DFT results

compound; system; functional; remark; thermochemical threshold energy at 0 K [eV]
the gas-phase dissociative ionization e⁻ + Ir(NO) → Ir⁺ + NO + 2 e⁻; -; CCSD(T)//ωB97X-D3(BJ); "not checked against measurements; a large triples correction; includes a large, rough spin-orbit shift; a ground state's spin is unsure"; 11.58
the gas-phase dissociative electron attachment e⁻ + Mg(SMe)2 → Mg(SMe) + SMe⁻; -; ωB97M-V//ωB97X-D3(BJ); not checked against measurements; 1.44
gas-phase dissociative electron attachment e⁻ + BMe2(OMe) → BMe(OMe) + CH3⁻; -; B2GP-PLYP-D3(BJ)//ωB97X-D3(BJ); not checked against measurements; 4.31
H⁻ + ClO⁺ ion-pair channel of gas-phase HOCl under electron impact; -; CCSD(T)//ωB97X-D3(BJ); not checked against measurements; 14.12
the gas-phase dissociative electron attachment e⁻ + AsOI → AsO + I⁻; -; CCSD(T)//ωB97X-D3(BJ); not checked against measurements; -0.84
gas-phase ion-pair process e⁻ + Nb(NH₂)₃ → Nb(NH₂)₂⁺ + NH₂⁻ + e⁻; -; B2GP-PLYP-D3(BJ)//ωB97X-D3(BJ); not checked against measurements; 9.56
dissociative electron capture by gaseous SiOCl(OH) to form the SiOCl⁻ anion and neutral OH; -; B2GP-PLYP-D3(BJ)//ωB97X-D3(BJ); not checked against measurements; 2.11
the gas-phase dissociative ionization e⁻ + Bi(SiH3)3 → Bi(SiH3)2⁺ + SiH3 + 2 e⁻; -; CCSD(T)//ωB97X-D3(BJ); not checked against measurements; 9.65
the gas-phase dissociative ionization e⁻ + YOF → YF + O⁺ + 2 e⁻; -; CCSD(T)//ωB97X-D3(BJ); not checked against measurements; 19.53
the gas-phase dissociative ionization e⁻ + MoOCl(NMe2) → MoO(NMe2) + Cl⁺ + 2 e⁻; -; r2SCAN-D4//ωB97X-D3(BJ); "not checked against measurements; a ground state's spin is unsure"; 17.49
the gas-phase ion-pair formation e⁻ + AuI2 → AuI⁺ + I⁻ + e⁻; -; ωB97M-V//ωB97X-D3(BJ); not checked against measurements; 7.61
free-electron attachment to gas-phase Ti(NH₂) producing the atomic titanium anion and neutral NH₂; -; B2GP-PLYP-D3(BJ)//ωB97X-D3(BJ); not checked against measurements; 3.34
dissociative electron capture by gaseous CHF₂CHF to form the CHF₂⁻ anion and neutral CHF; parent molecule: 1,2,2-trifluoroethyl radical; r2SCAN-D4//ωB97X-D3(BJ); not checked against measurements; 3.36
gas-phase electron-impact dissociative ionization e + PH₂F → PH₂⁺ + F + 2e; -; PBE0-D3(BJ)//ωB97X-D3(BJ); not checked against measurements; 14.58
dissociative electron ionisation of an isolated Sn(O)H molecule giving neutral SnO, H⁺ and 2 outgoing electrons; -; CCSD(T)//ωB97X-D3(BJ); not checked against measurements; 14.19
gas-phase dissociative electron attachment e⁻ + AlMe2(tBu) → AlMe(tBu)⁻ + CH3; -; B2GP-PLYP-D3(BJ)//ωB97X-D3(BJ); not checked against measurements; 2.47
the gas-phase ion-pair formation e⁻ + SiFI3 → SiI3⁺ + F⁻ + e⁻; -; B2GP-PLYP-D3(BJ)//ωB97X-D3(BJ); not checked against measurements; 9.86
gas-phase dissociative electron attachment e⁻ + MnMe(CO) → MnMe⁻ + CO; -; ωB97M-V//ωB97X-D3(BJ); "not checked against measurements; a structure keeps a stray imaginary mode"; -0.25
the gas-phase dissociative electron attachment e⁻ + Si(CF3)Cl3 → Si(CF3)Cl2⁻ + Cl; -; CCSD(T)//ωB97X-D3(BJ); not checked against measurements; 1.66
dissociative electron ionisation of an isolated AsOF molecule giving neutral AsO, F⁺ and 2 outgoing electrons; -; CCSD(T)//ωB97X-D3(BJ); not checked against measurements; 22.17
gas-phase dissociative electron attachment e⁻ + Si(OH)(OtBu)2 → Si(OtBu)2 + OH⁻; -; PBE0-D3(BJ)//ωB97X-D3(BJ); not checked against measurements; 1.90
gas-phase dissociative electron attachment e⁻ + GaMeCl → GaMe + Cl⁻; -; PBE0-D3(BJ)//ωB97X-D3(BJ); not checked against measurements; -0.50
Br⁻ + C₂F₃⁺ ion-pair channel of gas-phase C₂F₃Br under electron impact; parent molecule: bromotrifluoroethylene; B2GP-PLYP-D3(BJ)//ωB97X-D3(BJ); "not checked against measurements; a ground state's spin is unsure"; 10.15
gas-phase dissociative ionization e⁻ + 1,4-C6H4(NH2)2 → C6H6N⁺ (SMILES Nc1cc[c]cc1) + NH2 + 2 e⁻; parent molecule: 1,4-diaminobenzene; ωB97M-V//ωB97X-D3(BJ); -; 12.00